compound, space group, method, result, measured
cubic antiperovskite Na3OCl, -, HSE06, formation energy -1.5 eV per atom, -
perovskite RbMnF3, Pm-3m, HSE06, computed least direct gap 5.56 eV; density 4.25 g/cm³, "density 4.3 g/cm³ (298 K, X-ray density)"